Within r²SCAN+rVV10, a surface Al atom (bonded to 4 O, and to F of the adsorbate; 2.4 Å below the adsorbate-free surface's top heavy atom) beside intact adsorbed MoF6 on amorphous Al₂O₃ surface at a coverage of 7.2 OH per nm² (adsorbed at a surface density of 0.90 × 10¹⁴ per cm²) (remark: one small patch, and a learned potential made the glass; the surface is metastable, as it has a lower form; includes a rearrangement of the slab; at best metastable, as a reacted form is lower; a bond of the surface opens) is found to have a shortest Al–O bond length of 1.83 Å, a largest bond length d(Al–O) of 1.90 Å and a surface–adsorbate Al–F bond length of 1.83 Å.